DFT results

crystal	space group	method	ΔHf [eV/atom]
Bi2TiMoO8	C2	DFT-HSE06	-1.91